Calculations on the reaction Si-N + NH3 → Si-NH2 + H-N of one molecule with one Si-N bond in a-SiCN:H (39 at.% H, Si$_{36}$N$_{22}$C$_{28}$H$_{54}$) (attack at Si 4-fold coordinated by N, leaving N 3-fold coordinated by Si at 112° and 127° to the reacting bond, one 1.79 Å bond chosen for low product energy) with r2SCAN on r2SCAN+rVV10 geometries (remark: not checked against measurements; the glass is a bond-switching model) yield a pre-reactive complex energy relative to the separated reactants (free molecule and empty glass) of -0.21 eV.

Calculations on the reaction Si-C + H2 → Si-H + H-C of one molecule with one Si-C bond in amorphous SiOCN with 11% H (modelled as Si40O40N18C10H14) (at one 1.99 Å bond picked for a low transition state, with the attacked Si bonded to 2 O, 1 N and 1 C, and the leaving C to 4 Si at angles of 101°, 109° and 119° to the bond) with PBE0-D3(BJ) on r2SCAN+rVV10 geometries (remark: not checked against measurements; the glass is a bond-switching model) yield a pre-reactive complex energy relative to the separated reactants (free molecule and empty glass) of -0.16 eV.

With r2SCAN+rVV10, we obtain for the reaction Si-O + HF → Si-F + H-O of one molecule with one Si-O bond in vitreous Si$_{2}$N$_{2}$O (one typical bond, r = 1.61 Å, θ(Si–O–Si) = 122°, nearest neighbors of attacked Si: 3 O and 1 N, of leaving O: 2 Si) (remark: not checked against measurements; a learned potential made the glass) a pre-reactive complex energy relative to the separated reactants (free molecule and empty glass) of -0.43 eV.

With r2SCAN on r2SCAN+rVV10 geometries, we obtain for the reaction P-O + H2 → P-H + H-O of one molecule with one P-O bond in P-doped silica glass (PSG, atomic P/Si = 1/8, Si$_{32}$P$_{4}$O$_{74}$ supercell) (one representative bond, r = 1.57 Å, attacked atom P (neighbors O ×4), leaving atom O (neighbors P ×1, Si ×1, bond angle 153°)) (remark: not checked against measurements; the glass is a bond-switching model) a pre-reactive complex energy relative to the separated reactants (free molecule and empty glass) of -0.04 eV.

With r2SCAN+rVV10, we obtain for the reaction Si-O + H2S → Si-SH + H-O of one molecule with one Si-O bond in vitreous SiO$_{2}$ (breaking one 1.64 Å bond, chosen for its low saddle-point energy, between an attacked Si with 4 O ligands and a leaving O linking 2 Si at an angle of 128°) (remark: not checked against measurements; a learned potential made the glass) a pre-reactive complex energy relative to the separated reactants (free molecule and empty glass) of -0.42 eV.

Calculations on the reaction Si-O + CH3OH → Si-OCH3 + H-O of one molecule with one Si-O bond in Si$_{27}$C$_{18}$O$_{45}$H$_{54}$ supercell representing low-k OSG (SiCOH) with 2 terminal methyls per 3 Si (for one representative 1.62 Å Si–O bond, attacked Si coordinated by 4 O, leaving O by 2 Si, Si–O–Si angle 145°) with r2SCAN+rVV10 (remark: not checked against measurements; the glass is a bond-switching model) yield a pre-reactive complex energy relative to the separated reactants (free molecule and empty glass) of -0.58 eV.

Calculations on the reaction Si-N + NH3 → Si-NH2 + H-N of one molecule with one Si-N bond in a-SiCN:H (21 at.% H, Si$_{46}$N$_{32}$C$_{26}$H$_{28}$) (at one 1.79 Å bond picked for a low transition state and for a low product, with the attacked Si bonded to 1 H and 3 N, and the leaving N to 3 Si at angles of 89° and 120° to the bond) with r2SCAN+rVV10 (remark: not checked against measurements; the glass is a bond-switching model; this glass's gap and easiest reactions may be those of defects) yield a pre-reactive complex energy relative to the separated reactants (free molecule and empty glass) of 0.18 eV.

With rev-vdW-DF2 on r2SCAN+rVV10 geometries, we obtain for the reaction Si-F + NH3 → Si-NH2 + HF of one molecule with one Si-F bond in FSG (SiOF) with 7 at.% F (modeled as Si$_{36}$F$_{8}$O$_{68}$) (attack at a single representative 1.58 Å bond, on a four-coordinate Si with F at 1.58 Å and O at 1.60, 1.62 and 1.62 Å, departing F bound to 1 Si) (remark: not checked against measurements; the glass is a bond-switching model) a pre-reactive complex energy relative to the separated reactants (free molecule and empty glass) of -0.40 eV.

With r2SCAN+rVV10, we obtain for the reaction Hf-O + HF → Hf-F + H-O of one molecule with one Hf-O bond in amorphous Hf2Si2O5N2 (at one 2.04 Å bond picked for a low transition state, with the attacked Hf bonded to 2 N and 3 O, and the leaving O to 3 Hf at angles of 100° and 143° to the bond) (remark: not checked against measurements; a learned potential made the glass; the search is unsure in glasses with a metal) a pre-reactive complex energy relative to the separated reactants (free molecule and empty glass) of -0.89 eV.

With r2SCAN+rVV10, we obtain for the reaction Si-O + H2O → Si-OH + H-O of one molecule with one Si-O bond in vitreous Na$_{2}$Si$_{2}$O$_{5}$ (local environment of one typical 1.58 Å bond: 4 O around the attacked Si, 1 Si and 3 Na around the departing O, with angles of 92°, 108° and 132° to the bond at the latter) (remark: not checked against measurements; a learned potential made the glass; other bonds change too; the search is unsure in glasses with a metal) a pre-reactive complex energy relative to the separated reactants (free molecule and empty glass) of 0.10 eV.

With r2SCAN+rVV10, we obtain for the reaction Si-N + H2 → Si-H + H-N of one molecule with one Si-N bond in Si$_{28}$B$_{24}$N$_{54}$C$_{8}$H$_{10}$ model of amorphous SiBCN with 8 at.% hydrogen (for a single typical 1.77 Å bond, target Si 4-fold coordinated by N, leaving N attached to 1 B and 2 Si at 110° and 130° to the bond) (remark: not checked against measurements; the glass is a bond-switching model; this glass's gap and easiest reactions may be those of defects) a pre-reactive complex energy relative to the separated reactants (free molecule and empty glass) of -0.17 eV.

Calculations on the reaction Si-O + HF → Si-F + H-O of one molecule with one Si-O bond in vitreous Si$_{4}$O$_{5}$N$_{2}$ (for one representative 1.62 Å Si–O bond, attacked Si coordinated by 4 O, leaving O by 2 Si, Si–O–Si angle 131°) with PBE0-D3(BJ) on r2SCAN+rVV10 geometries (remark: not checked against measurements; a learned potential made the glass) yield a pre-reactive complex energy relative to the separated reactants (free molecule and empty glass) of -0.42 eV.

With r2SCAN+rVV10, we obtain for the reaction Si-O + H2O → Si-OH + H-O of one molecule with one Si-O bond in hydrogen-free a-SiOC containing 9 at.% carbon (Si$_{42}$C$_{10}$O$_{64}$ cell) (one site selected for a low-lying transition state and product, d(Si–O) = 1.68 Å, ∠Si–O–Si = 125°, attacked Si with 3 O and 1 C neighbors, leaving O with 2 Si) (remark: not checked against measurements; the glass is a bond-switching model) a pre-reactive complex energy relative to the separated reactants (free molecule and empty glass) of -0.55 eV.

Calculations on the reaction Si-Si + H2O → Si-OH + H-Si of one molecule with one Si-Si bond in hydrogenated a-Si containing 10 atomic percent hydrogen (represented by H$_{12}$Si$_{108}$) (for one 2.37 Å bond taken as typical, between an attacked Si with 4 Si nearest neighbours and a leaving Si with 4, at 90°, 96° and 116° to the bond) with r2SCAN+rVV10 (remark: not checked against measurements; a learned potential made the glass; some cells of the glass have a lower form) yield a pre-reactive complex energy relative to the separated reactants (free molecule and empty glass) of 1.40 eV.

Calculations on the reaction Si-O + H2O → Si-OH + H-O of one molecule with one Si-O bond in amorphous SiO$_{2}$ with one OH group per six Si atoms (Si$_{36}$O$_{75}$H$_{6}$ model) (for one representative 1.62 Å Si–O bond, attacked Si coordinated by 4 O, leaving O by 2 Si, Si–O–Si angle 131°) with rev-vdW-DF2 on r2SCAN+rVV10 geometries (remark: not checked against measurements; the glass is a bond-switching model) yield a pre-reactive complex energy relative to the separated reactants (free molecule and empty glass) of -0.26 eV.

Calculations on the reaction Ga-O + H2O → Ga-OH + H-O of one molecule with one Ga-O bond in vitreous Ga$_{2}$O$_{3}$ (one bond selected for low E$_{TS}$, r = 1.89 Å, CN(attacked Ga) = 5 O, CN(leaving O) = 3 Ga, θ(Ga–O–Ga) = 103° and 118° relative to the bond) with rev-vdW-DF2 on r2SCAN+rVV10 geometries (remark: not checked against measurements; a learned potential made the glass; other bonds change too; the search is unsure in glasses with a metal) yield a pre-reactive complex energy relative to the separated reactants (free molecule and empty glass) of -0.41 eV.

With rev-vdW-DF2 on r2SCAN+rVV10 geometries, we obtain for the reaction Si-C + H2O → Si-OH + H-C of one molecule with one Si-C bond in organosilicate glass (SiCOH) with CH2 as a quarter of its bridges (modelled as Si32C16O48H32) (at one 1.86 Å bond picked as typical, with the attacked Si bonded to 2 O and 2 C, and the leaving C to 2 H and 2 Si at angles of 108°, 110° and 118° to the bond) (remark: not checked against measurements; the glass is a bond-switching model) a pre-reactive complex energy relative to the separated reactants (free molecule and empty glass) of -0.50 eV.

Calculations on the reaction Al-O + H2O → Al-OH + H-O of one molecule with one Al-O bond in vitreous HfAl$_{2}$O$_{5}$ (single site picked for low TS energy, d(Al–O) = 1.71 Å, attacked Al coordination 4 O, leaving O coordination 2 Al + 1 Hf, angles to the bond at that O = 123°, 128°) with r2SCAN on r2SCAN+rVV10 geometries (remark: not checked against measurements; a learned potential made the glass; other bonds change too; the search is unsure in glasses with a metal) yield a pre-reactive complex energy relative to the separated reactants (free molecule and empty glass) of -0.20 eV.

Calculations on the reaction Si-H + H2O → Si-OH + H2 of one molecule with one Si-H bond in hydrogenated a-SiC containing 42 atom % H (Si$_{40}$C$_{44}$H$_{60}$ supercell) (attack at a single representative 1.48 Å bond, on a four-coordinate Si with H at 1.48 Å and C at 1.87, 1.89 and 1.90 Å, departing H bound to 1 Si) with r2SCAN on r2SCAN+rVV10 geometries (remark: not checked against measurements; the glass is a bond-switching model) yield a pre-reactive complex energy relative to the separated reactants (free molecule and empty glass) of -0.14 eV.

With PBE0-D3(BJ) on r2SCAN+rVV10 geometries, we obtain for the reaction C=C + H2O → C(OH)-CH of one molecule with one C=C bond in amorphous hydrogenated carbon (a-C:H) containing 36 at.% hydrogen (C$_{96}$H$_{54}$ model) (at one 1.35 Å bond picked for a low transition state, with the attacked C bonded to 3 C, and the double bond's other C to 3 C at angles of 109° and 115° to the bond) (remark: not checked against measurements; the glass is a bond-switching model) a pre-reactive complex energy relative to the separated reactants (free molecule and empty glass) of -0.16 eV.

Calculations on the reaction Si-O + H2O → Si-OH + H-O of one molecule with one Si-O bond in vitreous La$_{2}$Si$_{2}$O$_{7}$ (single site picked for low TS energy, d(Si–O) = 1.61 Å, attacked Si coordination 4 O, leaving O coordination 1 Si + 2 La, angles to the bond at that O = 115°, 144°) with PBE0-D3(BJ) on r2SCAN+rVV10 geometries (remark: not checked against measurements; a learned potential made the glass; other bonds change too; the search is unsure in glasses with a metal) yield a pre-reactive complex energy relative to the separated reactants (free molecule and empty glass) of -0.21 eV.

Calculations on the reaction Si-O + H2O → Si-OH + H-O of one molecule with one Si-O bond in non-crystalline SiOₓ of composition x = 1.75 (Si$_{40}$O$_{70}$ cell) (for one representative 1.62 Å Si–O bond, attacked Si coordinated by 4 O, leaving O by 2 Si, Si–O–Si angle 125°) with PBE0-D3(BJ) on r2SCAN+rVV10 geometries (remark: not checked against measurements; the glass is a bond-switching model) yield a pre-reactive complex energy relative to the separated reactants (free molecule and empty glass) of -0.42 eV.

With r2SCAN+rVV10, we obtain for the reaction Si-O + HCl → Si-Cl + H-O of one molecule with one Si-O bond in Si$_{22}$C$_{22}$O$_{33}$H$_{66}$ model of organosilicate glass (SiCOH) with a methyl-to-silicon ratio of 1 (one typical bond, r = 1.63 Å, θ(Si–O–Si) = 133°, nearest neighbors of attacked Si: 3 O and 1 C, of leaving O: 2 Si) (remark: not checked against measurements; the glass is a bond-switching model) a pre-reactive complex energy relative to the separated reactants (free molecule and empty glass) of -0.05 eV.

Calculations on the reaction B-N + NH3 → B-NH2 + H-N of one molecule with one B-N bond in amorphous sp²-bonded BN (at one 1.46 Å bond picked as typical, with the attacked B bonded to 3 N, and the leaving N to 3 B at angles of 106° and 128° to the bond) with r2SCAN on r2SCAN+rVV10 geometries (remark: not checked against measurements; the glass is a bond-switching model; other bonds change too; the molecule is no longer intact at the start) yield a pre-reactive complex energy relative to the separated reactants (free molecule and empty glass) of 0.52 eV.

Calculations on the reaction B-O + HCl → B-Cl + H-O of one molecule with one B-O bond in borophosphosilicate glass (Si$_{28}$B$_{6}$P$_{4}$O$_{75}$, B:P:Si = 3:2:14) (one representative bond, r = 1.35 Å, attacked atom B (neighbors O ×3), leaving atom O (neighbors B ×1, Si ×1, bond angle 142°)) with rev-vdW-DF2 on r2SCAN+rVV10 geometries (remark: not checked against measurements; the glass is a bond-switching model) yield a pre-reactive complex energy relative to the separated reactants (free molecule and empty glass) of -0.12 eV.

Calculations on the reaction Si-N + NH3 → Si-NH2 + H-N of one molecule with one Si-N bond in Si$_{44}$N$_{62}$H$_{26}$ model of a-SiN:H with 20% hydrogen content (attack on Si bonded to 1 H and 3 N, at one 1.78 Å bond chosen for a low-energy TS, the leaving N linking 3 Si with angles of 107° and 120° to that bond) with r2SCAN on r2SCAN+rVV10 geometries (remark: not checked against measurements; the glass is a bond-switching model) yield a pre-reactive complex energy relative to the separated reactants (free molecule and empty glass) of 0.59 eV.

Calculations on the reaction Si-N + H2 → Si-H + H-N of one molecule with one Si-N bond in vitreous Si$_{3}$N$_{4}$ (one bond selected for low E$_{TS}$, r = 1.79 Å, CN(attacked Si) = 4 N, CN(leaving N) = 3 Si, θ(Si–N–Si) = 108° and 123° relative to the bond) with PBE0-D3(BJ) on r2SCAN+rVV10 geometries (remark: not checked against measurements; a learned potential made the glass) yield a pre-reactive complex energy relative to the separated reactants (free molecule and empty glass) of 0.70 eV.

Calculations on the reaction Si-O + HF → Si-F + H-O of one molecule with one Si-O bond in BSG (Si$_{30}$B$_{8}$O$_{72}$, B:Si = 4:15) (for one representative 1.63 Å Si–O bond, attacked Si coordinated by 4 O, leaving O by 2 Si, Si–O–Si angle 124°) with PBE0-D3(BJ) on r2SCAN+rVV10 geometries (remark: not checked against measurements; the glass is a bond-switching model) yield a pre-reactive complex energy relative to the separated reactants (free molecule and empty glass) of -0.36 eV.

Calculations on the reaction Si-O + NH3 → Si-NH2 + H-O of one molecule with one Si-O bond in organosilicate glass (SiCOH) with one methyl group to three Si (modelled as Si30C10O55H30) (at one 1.63 Å bond picked for a low transition state, with the attacked Si bonded to 4 O, and the leaving O to 2 Si at an angle of 126° to the bond) with rev-vdW-DF2 on r2SCAN+rVV10 geometries (remark: not checked against measurements; the glass is a bond-switching model) yield a pre-reactive complex energy relative to the separated reactants (free molecule and empty glass) of -0.40 eV.